Simulation summary

Calculations on the yttrium molybdenum nitride Y2MoN4 (space group No. 19) with r²SCAN yield an E_form of -1.27 eV per atom.
With r2SCAN+rVV10, we obtain for Tm5OsTe4 (space group I4/mmm) an E_form of -1.17 eV per atom.
With r²SCAN, we obtain for Cr2MoO7 (space group Cm) an E_form of -2.02 eV per atom.
Calculations on AuSbTeSe (space group No. 156) with r2SCAN+rVV10 yield an E_form of -0.04 eV per atom.
With r2SCAN+U, we obtain for Fe2MoO4 (space group C2/m) an E_form of -1.73 eV per atom.
Calculations on the lanthanum niobium oxide La2Nb2O7 (space group No. 227) with r²SCAN yield an E_form of -3.25 eV per atom.
With r²SCAN, we obtain for TcTaSrKO6 (space group No. 65) an E_form of -2.69 eV per atom.
Calculations on intermetallic HfNbMn3Ga (space group No. 186) with r²SCAN yield an E_form of -0.25 eV per atom.
With r²SCAN, we obtain for intermetallic Mn3Ru4Ir9 (space group No. 166) an E_form of -0.15 eV per atom.
Calculations on Mn3CoP3 (space group P21/m) with r2SCAN+rVV10 yield an E_form of -0.59 eV per atom.
Calculations on intermetallic Ba3V4Ag3 (space group No. 2) with r²SCAN yield an E_form of -0.09 eV per atom.
Calculations on the scandium sulfide Sc2S3 (space group No. 70) with r²SCAN yield an E_form of -2.20 eV per atom. In the lab, it shows a formation enthalpy of -1171.5 kJ/mol (298 K).
With r2SCAN+rVV10, we obtain for AlBiSe2F4 (space group No. 143) an E_form of -2.40 eV per atom.
With HSE06, we obtain for the strontium rhenium oxide Sr2ReO4 (space group No. 139) an E_form of -2.36 eV per atom.
Calculations on BiPb3Pd5CoSe4 (space group No. 1) with r²SCAN yield an E_form of -0.38 eV per atom.
Calculations on intermetallic La2Sc3Ni5 (space group No. 63) with r²SCAN yield an E_form of -0.34 eV per atom.
With r2SCAN+rVV10, we obtain for the yttrium silver telluride YAgTe2 (space group No. 166) (no spin) an E_form of -1.02 eV per atom.
With r²SCAN, we obtain for intermetallic CoInSn2 (space group No. 12) an E_form of 0.04 eV per atom.
Calculations on the gold phosphide AuP (space group No. 74) (no spin) with r2SCAN+rVV10 yield an E_form of -0.10 eV per atom.
With r²SCAN, we obtain for the vanadium platinum germanide V4Pt5Ge5 (space group No. 82) an E_form of -0.46 eV per atom.
Calculations on MnCuBO3 (space group No. 1) with r2SCAN+U yield an E_form of -1.86 eV per atom.
With r²SCAN, we obtain for the tantalum ruthenium silicide Ta2RuSi (space group No. 86) an E_form of -0.56 eV per atom.
Calculations on the barium hafnium oxide Ba3Hf2O7 (space group No. 139) with r²SCAN yield an E_form of -3.52 eV per atom.
With r²SCAN, we obtain for the zirconium tungsten nitride Zr2WN4 (space group No. 176) an E_form of -1.32 eV per atom.
With r²SCAN, we obtain for the palladium boride PdB3 (space group No. 2) an E_form of -0.05 eV per atom.
Calculations on the titanium silicide Ti2Si5 (space group No. 63) with r²SCAN yield an E_form of -0.41 eV per atom.
With r²SCAN, we obtain for intermetallic Fe2PdSn (space group No. 156) an E_form of -0.22 eV per atom.
Calculations on CoSnO4 (space group P2/m) with r2SCAN+U+rVV10 yield an E_form of -1.39 eV per atom.
Calculations on intermetallic NdHfAl2 (space group No. 164) with r²SCAN yield an E_form of -0.42 eV per atom.
With r2SCAN+rVV10, we obtain for the radium barium gold antimonide Ra2Ba4Au3Sb3 (space group No. 164) an E_form of -1.06 eV per atom.
Calculations on intermetallic Ti2Mn3Co (space group No. 194) with r²SCAN yield an E_form of -0.18 eV per atom.
Calculations on Na14Se3P4O16 (space group No. 1) with r²SCAN yield an E_form of -2.15 eV per atom.